{"compound": "Sc5As4Se", "space_group": "I4/m", "method": "r2SCAN meta-GGA", "elastic modulus c16 [GPa]": 16.3}
{"compound": "Y₂ScIn₃Se₆", "space_group": "C2/m", "method": "r2SCAN+rVV10", "elastic modulus c44 [GPa]": 27.0, "elastic modulus c55 [GPa]": 27.1, "elastic modulus c66 [GPa]": 29.1, "elastic modulus c15 [GPa]": -10.7, "elastic modulus c25 [GPa]": 10.9, "elastic modulus c35 [GPa]": 0.2}
{"compound": "(VO)₃(AsO₄)₂·2H₂O", "space_group": "P1̄", "method": "r2SCAN+U", "elastic modulus c45 [GPa]": 8.6, "elastic modulus c46 [GPa]": -1.8, "elastic modulus c56 [GPa]": 6.6}
{"compound": "Hf₃RhPd₂Ga₃", "space_group": "P6̄", "method": "r2SCAN meta-GGA", "elastic modulus c11 [GPa]": 269, "elastic modulus c12 [GPa]": 117, "elastic modulus c13 [GPa]": 121, "elastic modulus c33 [GPa]": 217, "elastic modulus c44 [GPa]": 89.9}
{"compound": "K₂Cr₂US₆", "space_group": "C2/m", "method": "r2SCAN meta-GGA", "elastic modulus c11 [GPa]": 93.9, "elastic modulus c12 [GPa]": 34.7, "elastic modulus c13 [GPa]": 17.7, "elastic modulus c22 [GPa]": 92.1, "elastic modulus c23 [GPa]": 21.1, "elastic modulus c33 [GPa]": 66.6}
{"compound": "anti-bixbyite Zn₃N₂", "method": "r2SCAN meta-GGA", "elastic modulus c11 [GPa]": 223, "elastic modulus c12 [GPa]": 117, "elastic modulus c44 [GPa]": 75.5}
{"compound": "Mn₃NiPd₄", "space_group": "Fmmm", "method": "r2SCAN meta-GGA", "elastic modulus c11 [GPa]": 237, "elastic modulus c12 [GPa]": 134, "elastic modulus c13 [GPa]": 69.4, "elastic modulus c22 [GPa]": 203, "elastic modulus c23 [GPa]": 130, "elastic modulus c33 [GPa]": 240}
{"compound": "Mg₄Pd₂Ga₃", "space_group": "C2/m", "method": "r2SCAN meta-GGA", "elastic modulus c46 [GPa]": -16.8}